First-principles data

We ran r2SCAN+rVV10 on an F atom (in FS; bonded to S) of reacted SF6 (split into FS (on W) and 5 × F (on W)) on adsorbate-free W(110) (coverage 0.88 per nm²) (remark: other products may be lower) and found that its d(F–S) is 1.72 angstrom and its vertical distance above the highest heavy atom of the adsorbate-free surface is 3.2 angstrom.